Simulation summary

Crystal & Symmetry & Theory & E$_{f}$ [eV/atom] \\
\hline
LuAl$_{7}$Ta$_{16}$O$_{48}$ & Fmmm, orthorhombic & r²SCAN & -3.08 \\
CrTa$_{11}$N$_{12}$ & C2, monoclinic & r²SCAN & -1.25 \\
CaCdSe$_{2}$ & P-4m2, tetragonal & r²SCAN+rVV10 & -1.33 \\
Ag$_{2}$CdGeS$_{4}$ & Pc, monoclinic & HSE06 & -0.46 \\
ZnGaON & Pmc2$_{1}$, orthorhombic & r²SCAN & -1.08 \\
CsLa$_{3}$O$_{5}$ & Pnma, orthorhombic & r²SCAN & -3.24 \\
Sr3Ge2O7 & I4/mmm & r²SCAN & -2.58 \\
BaCu$_{16}$Cd$_{7}$Sn$_{8}$S$_{32}$ & I-42m, tetragonal & r²SCANh & -0.60 \\